Calculated properties

r2SCAN shifted to the HSE06 gap run on NaCaPO4 in Cmcm finished: n∞ = 1.60, clamped-ion dielectric permittivity ε(∞) = 2.56, refractive index at a wavelength of 589 nm = 1.61, Δn(λ → ∞) = 0.019, optical birefringence at 589 nm = 0.019, reciprocal dispersive power = 73
r2SCAN+U+rVV10 run on monoclinic nickel formate dihydrate in P2_1/c finished: elastic stiffness constant C44 = 20.8 GPa, elastic stiffness constant C55 = 16.5 GPa, elastic stiffness constant C66 = 21.3 GPa, elastic stiffness constant C15 = -8.0 GPa, elastic stiffness constant C25 = -2.6 GPa, elastic stiffness constant C35 = -0.2 GPa
r²SCAN run on orthorhombic palladium silver sulfide (Pd3AgS) in Pma2 finished: enthalpy of formation = -0.18 eV per atom
r²SCAN run on tetragonal cadmium silicon phosphide in I-42d finished: average Bader charge of Cd = 0.66 e, average Bader charge of Si = 2.13 e, average Bader charge of P = -1.39 e
HSE06 run on NiSb2O4 in P42/mbc finished: calculated smallest valence-to-conduction band separation at the same k-point = 3.18 eV, calculated band gap in the presence of spin-orbit coupling = 2.99 eV
r²SCAN run on Ag6ZnSb in P4/mmm finished: worst-axis resistivity scaling figure of merit ρ0 × λ = 11.7 ×10⁻¹⁶ Ω m²
r2SCAN+U run on Na2PuCl5 in Cmcm finished: plutonium 6d occupation number per atom = 1.7, plutonium 5f occupation number per atom = 5.2, centroid of the occupied Pu 5f PDOS (E_VBM = 0) = -0.68 eV, chlorine 3p occupation number per atom = 5.5, centroid of the occupied Cl 3p PDOS (E_VBM = 0) = -2.70 eV
r2SCAN+rVV10 shifted to the HSE06 gap run on trigonal rubidium calcium yttrium bromide (RbCaYBr6) in P-31c finished: direct absorption onset at α = 1 μm⁻¹ = 5.82 eV, calculated energy difference ΔE (absorption onset minus band gap) = 0.02 eV, direct absorption onset at α = 10 μm⁻¹ = 5.91 eV, 589 nm absorption coefficient due to k-conserving transitions = 0.00 per μm, maximum theoretical PV efficiency for a 0.5-micrometer-thick absorber (direct absorption only) = 0.0 %
r²SCAN run on Cu4As in I4/m finished: ε′(633 nm) = -9.4, imaginary dielectric function ε2(633 nm) = 21
r²SCAN run on YMg2Pt4Al in R-3m finished: Pt–Al nearest-neighbor distance = 2.48 Å, Mg–Pt nearest-neighbor distance = 2.65 Å, Y–Pt nearest-neighbor distance = 2.96 Å
r2SCAN+U run on Mn5(AsO4)3Cl in P63/m finished: electron effective mass in the ab plane = 0.38 m0, effective electron mass in the c direction = 0.43 m0
r²SCAN run on orthorhombic barium yttrium gallium oxide (BaYGa3O7) in Cmm2 finished: gallium 4p occupation number per atom = 0.8, centroid of the occupied Ga 4p PDOS (E_VBM = 0) = -2.85 eV, oxygen 2p occupation number per atom = 5.0, centroid of the occupied O 2p PDOS (E_VBM = 0) = -1.67 eV
r²SCAN run on K2GeS6O21 in P-3 finished: germanium electric field gradient (Vzz) = 2.48 ×10²¹ V/m², η of the EFG at Ge = 0.00, absolute value of the nuclear quadrupole coupling constant of germanium = 11.7 MHz, highest NQR transition frequency for Ge = 1.96 MHz
r²SCAN run on tetragonal Y-Sc-Sn compound Y2ScSn2 in P4/mbm finished: elastic stiffness constant C11 = 137 GPa, elastic stiffness constant C12 = 37.2 GPa, elastic stiffness constant C13 = 43.7 GPa, elastic stiffness constant C33 = 118 GPa, elastic stiffness constant C44 = 59.4 GPa, elastic stiffness constant C66 = 31.4 GPa
r2SCAN+rVV10 run on SbS8Cl3 in P-1 finished: average Bader charge of Sb = 1.63 e, average Bader charge of S = 0.01 e, average Bader charge of Cl = -0.57 e
r²SCAN run on Rb2YbNb2O7 in I4/mmm finished: CIELAB lightness L* = 40, CIELAB a* = 0.00, CIELAB b* = -3, C* = 3
r²SCAN run on trigonal F5ORu2 in P3_121 finished: shear modulus G = 41.1 GPa, tensile modulus = 99.8 GPa, negative ratio of transverse to axial strain = 0.21, ρ = 5.38 g/cm³, inverse volume compressibility = 54.7 GPa, A^U = 3.2
r²SCAN run on orthorhombic francium rubidium fluoride (Fr3RbF4) in Cmmm finished: average Bader charge of Fr = 0.90 e, average Bader charge of Rb = 0.89 e, average Bader charge of F = -0.90 e
r²SCAN run on tetragonal Mn-Pt-Au compound MnPt5Au2 in I4/mmm finished: magnetic moment per atom = 0.70 μ_B/atom
r²SCAN run on tetragonal titanium nickel germanide (Ti4NiGe3) in I4/mcm finished: m(Ti) = 0.58 Bohr magnetons, m(Ni) = 0.37 Bohr magnetons
r²SCAN run on tetragonal strontium germanide (Sr5Ge3) in I4/mcm finished: reflectance trough wavelength = 720 nm, R at the reflectance dip = 36 %
HSE06 run on monoclinic lanthanum cadmium rhodium oxide (La2CdRhO6) in P2_1/c finished: calculated Eg = 1.47 eV
r²SCAN run on YO in R-3m finished: optical reflectivity R at 450 nm = 45 %, optical reflectivity R at 550 nm = 45 %, optical reflectivity R at 633 nm = 39 %, optical reflectivity R at 650 nm = 38 %
r²SCAN run on orthorhombic Mo-Ru compound MoRu3 in Imm2 finished: bulk modulus B = 319 GPa
r2SCAN+rVV10 run on monoclinic cesium lithium protactinium telluride (CsLiPaTe3) in P2_1/m finished: rate of change of the band gap with pressure = -34.5 meV/GPa, calculated hydrostatic deformation potential of the gap (dE_g/dlnV) = 0.67 eV, calculated logarithmic volume derivative of the minimum direct bandgap = 0.62 eV, slope of ln(magnetic moment) vs. ln(volume) = 0.14, inverse volume compressibility = 19.4 GPa
r2SCAN+rVV10 run on orthorhombic silver gold telluride (AgAuTe2) in Immm finished: avg. Im ε_inter for λ from 800 to 2500 nm = 20
r²SCAN run on tetragonal holmium cobalt germanide (HoCo2Ge2) in I4/mmm (remark: metallic, and in good metals electrons carry most of the heat) finished: Wiedemann–Franz estimate of the electron thermal conductivity in PBEsol at 300 K = 42 W/mK, B/G ratio = 1.72, longitudinal acoustic velocity = 4.96 km/s, transverse elastic wave velocity vt = 2.84 km/s, vm = 3.15 km/s, Debye temperature = 376 K, minimum lattice contribution to the thermal conductivity = 0.95 W/mK
r²SCAN run on Na3DyTm2S6 in C2/m finished: hole mass along the b-axis = 0.69 m0, a-axis hole effective mass = 0.70 m0, out-of-plane hole effective mass (⊥ ab) = 3.5 m0
r²SCAN run on LiVN2 in Pna21 finished: volume = 11.2 Å³ per atom
r²SCAN run on Mo4Fe25 in I-43m finished: avg. Bader vol. (Mo) = 15.1 Å3, avg. Bader vol. (Fe) = 11.9 Å3
r²SCAN run on monoclinic La-Ag-Zn compound La3Ag4Zn2 in C2/m finished: ratio of absorption cross-section to particle volume for a small sphere suspended in water at wavelengths of 400 to 700 nm = 33 μm²/μm³, ratio of absorption cross-section to particle volume for a small sphere suspended in water at wavelengths of 700 to 1350 nm = 3.6 μm²/μm³
r2SCAN+U+rVV10 run on KLiWBr6 in P-31c finished: avg. Bader vol. (K) = 21.8 Å3, avg. Bader vol. (Li) = 3.8 Å3, avg. Bader vol. (W) = 14.4 Å3, avg. Bader vol. (Br) = 39.3 Å3